Calculated properties

compound & case & theory & remark & result \\
\hline
free pair of neutral silicon and silver atoms & lowest state found, referenced to the free atoms & scalar-relativistic LDA & not checked against measurements & interaction energy (1.8 Å apart) -0.418 eV; interaction energy (2 Å apart) -2.149 eV; interaction energy (2.2 Å apart) -2.683 eV \\
gas-phase reaction ZrF3Cl → ZrF3 + Cl & - & ωB97M-V//PBE0-D3(BJ) & not checked against measurements & bond dissociation enthalpy at 298 K 495.5 kJ/mol; Gibbs energy of reaction at 298 K and 1 bar 456 kJ/mol; Gibbs energy of reaction at 500 K and 1 bar 430 kJ/mol; Gibbs energy of reaction at 700 K and 1 bar 404 kJ/mol \\
dissociative attachment (e + PdO → Pd + O⁻, gas phase) & - & r2SCAN-D4//ωB97X-D3(BJ) & not checked against measurements & thermochemical threshold energy at 0 K 1.48 eV \\
Al,F-codoped polar orthorhombic HfO2 (Pca2₁) with Al on 6.25% of cation sites and F on 3.12% of anion sites & cell relaxed to zero stress, single Hf30Al2O62F2 SQS, all units switched together via the tetragonal structure & HSE06 on r2SCAN+rVV10 geometries & not checked against measurements; the tetragonal structure is distorted & switching barrier 65.8 meV per formula unit \\
the second transition state in the aqueous cleavage of the Ga-P bond of GaCl2(H2O)-PH2 (a cluster model of GaP) by acid hydrolysis with H3O⁺ & 3 further explicit waters, etchant at 1 mol/L, hydrolysis; at this point: Ga-P breaks & ωB97M-V/SMD//B3LYP-D4 & - & Ga-P Wiberg bond order (bond to the leaving group) 0.23; intrinsic atomic orbital charge on the central Ga 1.01 e; intrinsic atomic orbital charge on the leaving P 0.12 e \\
non-crystalline In–Ga–Zn oxide with [In]:[Ga]:[Zn] = 1:3:2 & O atom (bonded to 1 In, 2 Ga and 1 Zn; 3.59 Å from the defect) at an O vacancy holding one H (charge +1; as H on metal; the missing O was bonded to 2 In, 1 Ga and 1 Zn; nearest metals In at 2.1 Å, In at 2.2 Å, Ga at 2.2 Å, Zn at 2.6 Å and Zn at 3.6 Å) & r2SCAN & such values missed their lab check; a learned potential made the glass & quadrupole coupling C_Q of ¹⁷O 2.57 MHz; field-gradient asymmetry η 0.71 \\
CsCl-type PdSc & - & r2SCAN + Boltzmann transport with electron-phonon scattering & this method missed its lab check & phonon-limited resistivity at 295 K 10.2 μΩ cm; electron mean free path at 295 K, as ρλ over the phonon-limited resistivity 7.67 nm \\
an O vacancy near the interface of amorphous ZrO2 on amorphous Al2O3 & 4.2 Å into the amorphous ZrO2 from interface 1, at a site bonded to 3 Zr & r2SCAN & one site in one model; the glass itself may hold the carrier; a nearby site is lower; a lower state of another sort isn't counted; a lower structure may be missing; the same calculation in HSE06 missed its lab check & transition level above valence band of amorphous ZrO2 (+2/+1) 3.33 eV \\
gas-phase ion-pair process e⁻ + Sb(OH)3 → Sb(OH)2⁺ + OH⁻ + e⁻ & - & CCSD(T)//ωB97X-D3(BJ) & not checked against measurements & thermochemical threshold energy at 0 K 9.51 eV \\
clean (100) surface of TiN & reaction Ru(PhEt)(Et-chd) → Ru(PhEt)* + Et-chd* (Ru(PhEt)(Et-chd) = (1-ethyl-1,4-cyclohexadiene)(ethylbenzene)ruthenium) at a full inhibitor layer of butylphosphonic acid (bound by BuPO3H2 → PC4H10O3* + ½ H2; 5.6 per nm²), less one molecule per cell,, surface cell area 1.78 nm² & optB88-vdW//r2SCAN+rVV10 & not checked against measurements; a surface atom is drawn up, over an unknown barrier; from a constrained structure, not a true saddle; its electronic state is in doubt & transition-state energy (relative to the separated reactants) 7.74 eV; activation barrier (from the adsorbed state) 8.52 eV; shift of the transition-state energy by the inhibitor (inhibited less uninhibited surface, each at its best site) 7.76 eV \\
cleavage of iodine from surface-bound SiHI2, with SiHI and I both staying adsorbed, on tetragonal MoSi2(112) terminated by silicon & - & optB88-vdW//rev-vdW-DF2 & the same calculation in rev-vdW-DF2 missed its lab check & activation barrier from the adsorbed reactant 0.15 eV \\
cubic boron arsenide & magnesium at an interstitial site, 1×10²⁰ cm⁻³ of defects in the +2 charge state, neglecting phonon-carrier scattering & HSE06 (partly with r2SCAN force constants) + T-matrix and Boltzmann transport & the same calculation in r2SCAN missed its lab check on dopants that give free carriers; from a small supercell, whose images affect the defect strongly & mean phonon-defect scattering rate (1.5 THz) 0.12 ns⁻¹; mean phonon-defect scattering rate (2 THz) 0.41 ns⁻¹; mean phonon-defect scattering rate (3 THz) 2.8 ns⁻¹; mean phonon-defect scattering rate (4 THz) 16 ns⁻¹; mean phonon-defect scattering rate (6 THz) 93 ns⁻¹; mean phonon-defect scattering rate (8 THz) 94 ns⁻¹ \\